Computed values

| Crystal | Symmetry | System | Functional | Remark | Result |
|---|---|---|---|---|---|
| ordered In0.25Ga0.75P0.25As0.75 | No. 156 | Se incorporated on the P sublattice, 1-in-4 replacement | DFT-r2SCAN | doubtful | ΔE_sub 0.3 eV |
| Rh2KP2 | No. 139 | - | r²SCAN+D3(BJ)-ATM | - | electronic DOS in a window of about ±0.2 eV centered on the Fermi energy 0.283 states/eV per atom |
| Al5Co(10-10) surface | No. 164 | t_film = 7.3 Å | PBEsol+DMFT | - | calculated E_g 0.0 eV |
| CuGa2AsTe2 | I-4m2 | (100) surface, 4.2 Å film | MS0 | - | IP 4.2 eV |
| AlGa4Zn3Ca2 | No. 115 | neutral interstitial Zn, supercell size: 30 atoms, reference: pure elements | DFT (LDA) | doubtful: it includes the strain energy of another functional's geometry | ΔE_f 1.3 eV |
| Ti3SiO8 | P3m1 | - | evGW0@r²SCAN | - | calculated E_g 6.9 eV |
| Pd3Ni3C2 | No. 5 | - | PET-OMat-S (machine-learned potential) | - | atomic volume 12 Å3/atom |
| FeF2(110) surface | No. 12 | t_film = 12.0 Å | DFT-PBEsol | not the ground state | nearest-neighbor distance averaged over all atoms 1.983 angstrom; slab thickness between the outermost nuclei 11.19 angstrom; minimum atomic pair distance r_min 1.884 angstrom |
| Tl2YNaCl6(11-20) surface | No. 148 | t_film = 11.3 Å | SOGGA | doubtful: it includes the strain energy of another functional's geometry | surface energy 0.3 J m-2 |
| WMnAl2O8(010) surface | No. 65 | t_film = 9.7 Å | r²SCAN+rVV10 | - | total magnetic moment per atom 0.2 Bohr magnetons per atom |
| Be2SnGeP4 | I-4 | (100) surface, 10.5 Å film | DFT-PBEsol | doubtful: the cells may differ in a second way, such as a distortion that only some of them made, so their differences needn't come from the stated change | IP 5.0 eV |
| In4ZnP4S(11-20) surface | No. 160 | t_film = 8.2 Å | HSE12s | - | calculated minimum direct band gap 1.991 eV |